| Compound | Case | Method | Remark | Result |
|---|---|---|---|---|
| atomic Br adsorbed on the Al-terminated (110) surface of D0₂₃ ZrAl₃ | simulation cell of 1.47 nm² in the surface plane | RPBE//rev-vdW-DF2 | not checked against measurements | adsorbate formation energy averaged over the layer, 0.7 nm⁻², with the chemical potential set by Br₂(g) -2.10 eV; adsorbate formation energy averaged over the layer, 2.7 nm⁻², with the chemical potential set by Br₂(g) -2.00 eV; adsorbate formation energy averaged over the layer, 4.1 nm⁻², with the chemical potential set by Br₂(g) -1.89 eV; adsorbate formation energy averaged over the layer, 5.4 nm⁻², with the chemical potential set by Br₂(g) -1.74 eV; adsorbate formation energy averaged over the layer, 6.8 nm⁻², with the chemical potential set by Br₂(g) -1.63 eV; adsorbate formation energy averaged over the layer, 8.2 nm⁻², with the chemical potential set by Br₂(g) -1.45 eV |
| adlayer of atomic Cu on Al/Cu-terminated θ-CuAl2(101) | simulation cell of 1.41 nm² in the surface plane | RPBE//rev-vdW-DF2 | not checked against measurements; lies above a mixture of thinner and denser layers in rev-vdW-DF2 | mean energy of formation per adsorbate from Cu(s) at 2.1 per nm² -0.20 eV |